Computed values

compound & case & method & remark & result & experiment \\
\hline
HfW2(111) grown on Sb2TeSe2(0001) & - & r2SCAN+rVV10 & this method failed a lab check: work of separation & work of separation per unit area 2.60 J m⁻² & - \\
HfTe2(0001) grown on rhombohedral GeTe(11-20) & - & r2SCAN+rVV10 & this method failed a lab check: work of separation & work of separation per unit area 0.30 J m⁻² & - \\
Ti3AlN(110) grown on perovskite CaSnO3(001) & - & r2SCAN+rVV10 & this method failed a lab check: work of separation & work of separation per unit area 4.55 J m⁻² & - \\
InP/ZnxMg1−xSe (x = 0.4375) heterojunction, strained to InP (110) & - & HSE06 + spin-orbit coupling & - & valence band lineup (InP measured from Zn0.4375Mg0.5625Se) 0.933 eV; calculated band gap of InP 1.384 eV; calculated band gap of Zn0.4375Mg0.5625Se 2.787 eV & - \\
C2/c Ba2ZnO3(001) on I4mm BaSrTi2O6(110) [perovskite (100)] & - & r2SCAN+rVV10 with HSE06 band edges & - & valence band lineup (Ba2ZnO3 measured from BaSrTi2O6) -0.43 eV; conduction band lineup (Ba2ZnO3 measured from BaSrTi2O6) 0.74 eV & - \\
interface between amorphous Ga0.9Zr0.1O1.55 and GaN & - & dielectric-dependent PBE0 & a learned potential made the glass & calculated band-gap energy of the gate insulator 4.925 eV & - \\
TaRu(101)/BaCO3(100) & - & r2SCAN+rVV10 with HSE06 band edges & this method failed a lab check: a barrier's change between two metals on one substrate & electron barrier height 2.78 eV; hole barrier height 3.48 eV & - \\
PaIr3(100) grown on monoclinic Al2O3(100) & - & r2SCAN+rVV10 & - & closest atomic contact across the interface 2.42 Å; dipole-induced potential shift at the interface 1.39 eV & - \\
Ca on CdS(0001) & - & r2SCAN & - & interfacial energy -5.09 J m⁻² & - \\
ZrSe2/PtSe2 van der Waals heterostructure & - & r2SCAN+rVV10 & - & interfacial binding energy (E_b) 14.78 meV/Å²; interlayer separation 3.401 Å; interface dipole (ID) 0.068 eV & - \\
Sm2O2S(01-11) grown on AgGaTe2(101) & - & r2SCAN+rVV10 & - & work of separation per unit area 0.45 J m⁻²; closest atomic contact across the interface 1.90 Å; dipole-induced potential shift at the interface -0.71 eV & - \\
Mg_Al, Mg_Ga or Mg_In at the In0.5Al0.5P/In0.5Ga0.5P(001) interface & at a coverage of 0.78 × 10¹⁴ atoms cm⁻² & r2SCAN & - & ΔE_seg (In0.5Ga0.5P bulk → interface) 0.04 eV; ΔE_seg (In0.5Al0.5P bulk → interface) -0.13 eV & - \\
AgAlSe2(110)/CdGeAs2(110) heterointerface, fit 3 & - & r2SCAN+rVV10 with HSE06 band edges & this method missed its lab check & valence band lineup (AgAlSe2 measured from CdGeAs2) -1.12 eV; conduction band lineup (AgAlSe2 measured from CdGeAs2) 0.74 eV & - \\
LaSb(100)/PdS(001) & - & r2SCAN+rVV10 with HSE06 band edges & this method failed a lab check: a barrier's change between two metals on one substrate & electron barrier height -0.24 eV; hole barrier height 1.12 eV & - \\
SbSr on top of amorphous HfO2 & - & r2SCAN with HSE06 band edges & a learned potential made the glass; doubtful & hole barrier height 4.377 eV & - \\
LaSe(100)/Mg2SiO4(100) & - & r2SCAN+rVV10 with HSE06 band edges & this method failed a lab check: a barrier's change between two metals on one substrate & electron barrier height 1.91 eV; hole barrier height 4.87 eV & - \\
Tl on top of amorphous HfSiO4 & - & r2SCAN & a learned potential made the glass & Φ_m of the separated electrode 3.488 eV; work per unit area to separate the interface without relaxation 0.185 J m⁻² & - \\
Ti3C2Cl2–ML ZrNCl interface & - & r2SCAN+rVV10 & - & energy per unit area to separate the interface into unrelaxed slabs 0.234 J m⁻²; interface distance d 3.271 Å; work function Φ of the contact 4.541 eV; vacuum level shift on adding the 2D layer 0.254 eV & - \\
Cu(111) coating on CaF2(110) & - & r2SCAN+rVV10 & this method failed a lab check: a work of adhesion's change between two substrates & interface separation energy 0.51 J m⁻²; work of adhesion (limited to the metal's work of cohesion) 0.51 J m⁻²; Young's contact angle 136 deg & Cu on CaF2: work of adhesion = 0.3 J/m² (1593 K, liquid metal, in helium, contact angle) \\
InBr(111)/Hf2N2S(0001) heterointerface & - & r2SCAN+rVV10 with HSE06 band edges & - & valence band lineup (InBr measured from Hf2N2S) 0.87 eV; conduction band lineup (InBr measured from Hf2N2S) 0.43 eV & - \\
In(101) on LaAlO3(10−10) (rhombohedral perovskite structure) & - & r2SCAN+rVV10 & - & interface spacing 2.21 Å & - \\
Ti2AlC/AlN(10-10) interface & - & r2SCAN with HSE06 band edges & this method failed its lab check & electron barrier height 2.40 eV; hole barrier height 3.21 eV & - \\
NbPd3(001) grown on Hg2GeSe4(001) & - & r2SCAN+rVV10 & - & closest atomic contact across the interface 2.47 Å; dipole-induced potential shift at the interface -0.27 eV & - \\
Ti2GaC(0001) grown on AlGaAs2(112) [zincblende (110)] & - & r2SCAN+rVV10 & this method failed a lab check: work of separation & work of separation per unit area 3.05 J m⁻² & - \\
HfB2/AlSb(110) interface & - & r2SCAN & - & interfacial energy 2.17 J m⁻² & - \\
V3Sb(110) grown on CuGaTe2(110) & - & r2SCAN+rVV10 & this method failed a lab check: work of separation & work of separation per unit area 3.22 J m⁻² & - \\
crystalline Zr3AlN4 on amorphous ZrO2 with 4.5 O/nm² between them & - & r2SCAN with HSE06 band edges & a learned potential made the glass; doubtful & hole barrier height 4.05 eV & - \\
P63/mmc Lu(10-10) on I41/a BaAu2O4(100) & - & r2SCAN+rVV10 & this method failed a lab check: work of separation & work of separation per unit area 7.75 J m⁻² & - \\
largely disordered BaRu on amorphous ZrO2 with 7 O/nm² between them & - & r2SCAN & a learned potential made the glass; this method failed its lab check & Φ_m,eff 3.477 eV & - \\
AlN/Al0.75Ga0.25N on AlN(10−10) & - & HSE06 + spin-orbit coupling & - & conduction band lineup (Al0.75Ga0.25N measured from AlN) -0.400 eV; calculated band gap of AlN 5.635 eV; calculated band gap of Al0.75Ga0.25N 4.989 eV & - \\
Ru3Ni on top of amorphous HfO2 & - & r2SCAN & a learned potential made the glass; this method failed a lab check: effective work function on HfO₂ & Φ_m,eff 4.394 eV & - \\
crystalline W3Ir on amorphous HfO2 with 7 O/nm² between them & - & r2SCAN with HSE06 band edges & a learned potential made the glass; doubtful & hole barrier height 3.107 eV & - \\